DFT results

| compound | symmetry | functional | formation enthalpy [eV/atom] |
|---|---|---|---|
| EuGe₁₆Te₃₁ | P1, triclinic | r2SCAN+rVV10 | -0.08 |
| Zr₂Ta₂SnC₃Sb | P3m1, trigonal | r2SCAN | -0.63 |
| BeSiP₂ | Pna2₁, orthorhombic | r2SCAN+rVV10 | -0.44 |
| MnFeOs₂ | Cmcm, orthorhombic | r2SCAN | 0.00 |
| KBaScPoO6 | F-43m | r2SCAN | -2.28 |
| CoAlO₃ | R3̄, rhombohedral | r2SCAN+U | -2.26 |
| Zr₃Ti₄Al₁₃ | P4/mmm, tetragonal | r2SCAN | -0.46 |
| Ga₁₄RuSiN₁₆ | Cm, monoclinic | r2SCAN | -0.53 |
| Rb3YTeO6 | R-3c | r2SCAN | -2.06 |
| DyMn₄Al₈ | I4/mmm, tetragonal | r2SCAN | -0.37 |
| Ge7SbTe6 | R-3 | r2SCAN+rVV10 | -0.03 |
| Ge2TeSe | R-3m | r2SCAN+rVV10 | -0.08 |
| LaFeGe₂O₇ | P3₂21, trigonal | r2SCAN+U | -2.30 |
| CaSe2O5 | C2/c | r2SCAN | -1.56 |
| Ag₃NbS₄ | P4̄3m, cubic | r2SCAN | -0.56 |
| Li₂Si₄O₉ | P1̄, triclinic | r2SCAN | -2.88 |